Calculated properties

* Ta7Nb5 in Cmmm, Ti substituting for Nb (site 3 of 3), 1 in 10: PBEsol substitution energy E_sub 0.15 eV
* Ti2Nb4N3 in Cm, no. 8, antimony substituting for niobium (site 3 of 3), 1 in 12: r2SCAN substitution energy E_sub 3.65 eV
* NbNiGe in I4/mmm, no. 139, antimony substituting for germanium, 1 in 10: r2SCAN substitution energy E_sub 1.18 eV
* InGa5Al2N8 in P-4m2, no. 115, silicon substituting for nitrogen (next to 1 Al and 3 Ga), 1 in 16: PBEsol substitution energy E_sub 5.30 eV
* MnGa in R-3m, no. 166, lead substituting for gallium (site 2 of 3), 1 in 13: HSE06 (remark: doubtful: it includes the strain energy of another functional's geometry) substitution energy E_sub 0.90 eV
* Ga2AsSb in Pmn21, no. 31, aluminum substituting for gallium (site 3 of 4), 1 in 16: PET-OMAD-S (machine-learned potential) substitution energy E_sub -0.08 eV
* NbW7 in P4/mmm, no. 123, molybdenum substituting for tungsten (site 4 of 4), 1 in 28: PBEsol substitution energy E_sub -0.03 eV
* CrNi7 in Fm-3m, no. 225, silver substituting for nickel (next to 12 Ni), 1 in 28: PBEsol substitution energy E_sub 1.01 eV
* disilicon carbide in I-4m2, no. 119, bismuth substituting for silicon (next to 4 C), 1 in 20: HSE06 substitution energy E_sub 4.48 eV
* Ti2As in Pnma, no. 62, tin substituting for arsenic, 1 in 8: HSE06 substitution energy E_sub 2.52 eV
* Ag2CdGeS4 in Pna21, Zn substituting for Cd, 1 in 4: LDA (remark: doubtful: it includes the strain energy of another functional's geometry) substitution energy E_sub -0.36 eV
* Mo4S7Te in P3m1, Re substituting for Mo (site 4 of 4), 1 in 12: r2SCAN+rVV10 substitution energy E_sub 1.37 eV